Computed values

Mg2Sc3Pt3 [P63/mcm], Pd substituting for Pt, 1 in 12 | PET-OMat-S (machine-learned potential) | substitutional energy: 0.8 eV
hexagonal NpPt3 [P63/mmc], neutral Np vacancy defect (site 1 of 2), 32-atom cell | r2SCAN-L | mean density of states in a window of roughly ±0.4 eV centred on EF: 0.876 states/eV per atom | electron spin polarization in an energy window around EF: 49.33 % | total spin moment per cell: 20.71 Bohr magnetons | maximum atom-resolved spin moment: 2.986 Bohr magnetons
triclinic SnGe2SiSeS7 [P1] | revPBE0 | atomic volume: 27 Å^3/atom
Sc2AlN3, (100)-oriented slab, about 11 Å thick ({211} on the underlying cubic axes), with Y for the outermost Sc | LDA | electron work function: 3.5 eV
triclinic Ca2AgTeO6 [P1], neutral Te-on-Ca antisite defect (site 1 of 2), 30-atom cell | HSEsol+SOC | mean density of states in a window of roughly ±0.4 eV centred on EF: 0.184 states/eV per atom
orthorhombic platinum digermanide [Pnnm], (110) facet, 4.2 Å film | r2SCAN+SOC | electron work function: 5.1 eV
orthorhombic BaCdO2 [Pnma], (001) facet, 11.9 Å film | PBEsol | ionization potential: 5.4 eV
Y2CN2O2 [P-3m1], (11-20) surface, 5.5 Å film | optB86b-vdW | EA: 2.1 eV
monoclinic NaLiZnO2 [C2/m] | LDA | effective mass of electrons: 0.34 m_e
trigonal YAlSi [P31m], neutral interstitial B, 27-atom cell, from the pure elements | r2SCAN-L (remark: doubtful: it includes the strain energy of another functional's geometry) | formation energy: 0.4 eV
monoclinic La2Ag2Al3 [C2/m], Zn at the Al position (5-fold site), 1 in 12 | MACE-MPA-0 (machine-learned potential) | substitutional energy: 0.1 eV
AlPSiS, atomically thin sheet | vdW-DF-cx (remark: doubtful) | ionization potential: 6.3 eV
VMoC [P3m1] | optB86b-vdW | mean density of states in a window of roughly ±0.4 eV centred on EF: 0.505 states/eV per atom
monoclinic Sb2AsS2 [C2/m] | rev-vdW-DF2 | calculated HOMO-LUMO energy gap ΔEHL: 0.139 eV
theta-Al2O3 [C2/m], (100) surface, 22.9 Å film | LDA | ionization potential: 7.0 eV
Ag2SnSe3 [Imm2], (010) surface, 12.6 Å film | HSE06 (remark: doubtful) | calculated Eg: 0.4 eV [observed: bulk Ag2SnSe3 (phase not stated): band gap = 0.84 eV (77 K, photoelectric gap, photoconductivity)]